When a free-standing (010) film of 6 cation layers cut from polar orthorhombic (Pca21) HfO2 (polar axis c, 2×1 cell, bare, doped with 2 La for Hf and 1 O vacancy per 53 Å² cell, dopants in the second cation layer at the face with the higher vacuum level before doping) is calculated with LDA on r²SCAN+rVV10 geometries (remark: the same calculation in r2SCAN+rVV10 missed its lab check; includes the doped film's leaving its phase with the dopants in the middle), the E<sub>seg</sub> vs. slab center (negative favors segregation) is -0.133 eV per La.
We ran r²SCAN+rVV10 on a C atom (in C4H10Ga; bonded to 2 H, C and Ga; one of 2 alike) of reacted GaEt3 (split into C4H10ClGa (with Cl from the slab, on Cl) and C2H5 (on Ge)) on (2×1)-reconstructed Si<sub>0.5</sub>Ge<sub>0.5</sub>(100) with each dimer atom capped by a single Cl (areal coverage of 0.82 per square nanometer) (remark: one random arrangement of the alloy; other products may be lower) and found that its C-H bond distance is 1.09 Å, its C-C bond distance is 1.53 Å, its C-Ga bond distance is 1.96 Å and its z − z(top heavy atom of the adsorbate-free surface) is 1.8 Å.
When the band of the Si-O stretch of O bonded to Si and Ta (mixed with the motion of the slab's own bonds; one mode per cell) at the reacting site before the step Ta-O-H* + HfCl4 → Ta-O-HfCl3* + HCl (earlier: TaCl5 binds at O-H and loses Cl as HCl, then H2O replaces the grafted group's Cl with OH, releasing HCl (four times)) on low-cristobalite SiO<sub>2</sub>(101) (single-silanol coverage: 4.9 nm⁻²) (computational cell 1.6 nm² in area) is calculated with r²SCAN+rVV10 (remark: not checked against measurements), the IR intensity per cell with the field normal to the surface is 450 km/mol.
When N/H anion-site codoped P21/c monoclinic ZrO<sub>2</sub> at 1.56% and 1.56% of anion sites respectively (relaxed lattice, Zr<sub>32</sub>O<sub>62</sub>NH simulation cell) is calculated with LDA, the tr(ε^S)/3 (static, relative) is 19.3, the lowest principal low-frequency permittivity at constant strain, electronic plus ionic is 16.1, the intermediate principal component of the static permittivity tensor (clamped) is 20.2 and the largest principal static dielectric constant at fixed strain is 21.7.
We ran optB86b-vdW on r²SCAN geometries on vacancy-mediated migration of In in Ni<sub>3</sub>Si (trinickel silicide) [Pm-3m] (In substituting for Ni together with an Ni vacancy as the initial state, whose lowest-energy solute-vacancy complex places In on an Si site) (remark: not checked against measurements; an upper bound; activation energies built on it missed their lab check) and found that its migration barrier in all three dimensions is 1.21 eV and its energy of the highest solute–vacancy exchange transition state above the lowest-energy solute–vacancy pair is 0.39 eV.
We ran rev-vdW-DF2 on SiCl<sub>4</sub>* → SiCl<sub>3</sub>* + Cl* on a NiSi(111) slab (Ni/Si-terminated) with a preadsorbed Cp coverage of 1.9 nm⁻² (slab area 1.54 × 10⁻¹⁴ cm² per cell) (remark: the saddle is mainly another motion than the bond's breaking) and found that its Si–Cl distance in the transition state, breaking bond is 2.10 Å, its magnitude of the imaginary vibrational wavenumber at the saddle point, slab kept rigid is 96 cm⁻¹, its net Bader charge of the adsorbate at the transition state is -0.35 e and its zero-point energy correction to the forward activation energy is -0.03 eV.
When K interstitial migration in cubic calcium difluoride (path: the lowest for long-range travel, charge +1) is calculated with HSE (remark: not checked against measurements), the lowest principal component of the activation elastic dipole tensor, transition state minus the orientation average of the ground state (positive if the crystal expands) is -1.6 eV, the intermediate principal value of the saddle-point elastic dipole tensor relative to the orientation-averaged ground state (positive = expansive) is 5.6 eV and the largest eigenvalue of ΔP<sub>ij</sub> = P<sub>ij</sub>(saddle) − ⟨P<sub>ij</sub>(ground state)⟩ averaged over orientations (positive for lattice expansion) is 10.3 eV.
When gaseous AlH2(SiMe3) (name: dihydrido(trimethylsilyl)aluminium) is calculated with binary-encounter-Bethe (BEB) theory on Hartree-Fock orbitals with an ωB97M-V threshold (remark: this method missed its lab check), the maximum total electron-impact ionization cross section is 16.3 Å².